Formula	Space group	Case	Theory	Result	measured
Ga5N2AsSb2	R3m, rhombohedral	-	PBEsol	density of states within about 0.2 eV of the Fermi level 0.169 states/eV per atom; shear modulus (Hill average) 19.80 GPa; Young's modulus (Hill average) 54.24 GPa; elastic constant C11 82.76 GPa; elastic constant C12 61.20 GPa; elastic constant C13 50.45 GPa	-
NbW	Cmme, orthorhombic	-	r2SCAN+D3(BJ)	density of states within about 0.2 eV of the Fermi level 0.628 states/eV per atom; mean Fermi velocity 6.161 10⁵ m/s; Drude plasma energy (mean over directions) 7.221 eV; resistivity times mean free path, ρλ (mean over directions) 7.590 10⁻¹⁶ Ω m²; energy relative to the Cmmm structure 5.66 meV/atom	-
Ti2WNi	P4/mmm, tetragonal	-	r2SCAN	density of states within about 0.2 eV of the Fermi level 0.853 states/eV per atom; mean Fermi velocity 3.540 10⁵ m/s	-
AgCu4Sn	F-43m, cubic	-	r2SCAN	density of states within about 0.2 eV of the Fermi level 0.379 states/eV per atom; Drude plasma energy (mean over directions) 6.776 eV; resistivity times mean free path, ρλ (mean over directions) 9.404 10⁻¹⁶ Ω m²	-
RhNi2AgAl4	P4/mmm, tetragonal	-	LDA	density of states within about 0.2 eV of the Fermi level 0.438 states/eV per atom	-
CaLaPtCu	Amm2, orthorhombic	-	MS-B86bl	density of states within about 0.2 eV of the Fermi level 0.689 states/eV per atom; mean Fermi velocity 3.771 10⁵ m/s	-
Pd2Au	I4/mmm, tetragonal	-	r2SCAN	density of states within about 0.2 eV of the Fermi level 1.220 states/eV per atom; mean Fermi velocity 3.121 10⁵ m/s; Drude plasma energy (mean over directions) 5.910 eV; Drude plasma energy (in the basal plane) 6.074 eV; Drude plasma energy (along c) 5.567 eV; resistivity times mean free path, ρλ (mean over directions) 7.705 10⁻¹⁶ Ω m²	-
ZnFeSb	P4/nmm	-	PBEsol+SOC	density of states within about 0.2 eV of the Fermi level 0.716 states/eV per atom	-
L12 Ni3Fe	-	+2.4% biaxial strain in the (001) plane	optB88-vdW	density of states within about 0.2 eV of the Fermi level 0.830 states/eV per atom; mean Fermi velocity 2.640 10⁵ m/s; spin polarisation near the Fermi level -63.54 %; largest spin moment on one atom 2.858 μB; energy relative to the unstrained cell 9.171 meV/atom; mean in-plane stress, positive in tension 5.088 GPa	unstrained Ni3Fe (Cu3Au type, Pm-3m): ordered moment = 2.99 μB (for Fe, ordered state)
HfZrN2	Pmma	-	r2SCAN+SOC	density of states within about 0.2 eV of the Fermi level 0.262 states/eV per atom	-
SrCa2Cd	P4mm, tetragonal	-	r2SCAN	density of states within about 0.2 eV of the Fermi level 0.944 states/eV per atom; Drude plasma energy (mean over directions) 3.971 eV; Drude plasma energy (in the basal plane) 3.917 eV; Drude plasma energy (along c) 4.077 eV; resistivity times mean free path, ρλ (mean over directions) 18.05 10⁻¹⁶ Ω m²; resistivity times mean free path, ρλ (in the basal plane) 18.69 10⁻¹⁶ Ω m²	-
Mo2GaC	R3m, rhombohedral	-	AM05	density of states within about 0.2 eV of the Fermi level 0.533 states/eV per atom; mean Fermi velocity 4.468 10⁵ m/s	-